According to PBEsol, a Mn2GeSe4(101) slab (I-42m, No. 121) (15.2 Å film) (remark: not the ground state) has a density of states within about 0.2 eV of the Fermi level of 0.204 states/eV per atom, a spin polarisation near the Fermi level of 62.39 % and a largest spin moment on one atom of 4.071 μB.
According to SCAN+rVV10, the Cu_Cr defect in L12 CrPt3 (1 in 8) (remark: doubtful: it includes the strain energy of another functional's geometry) has a substitution energy of 0.88 eV.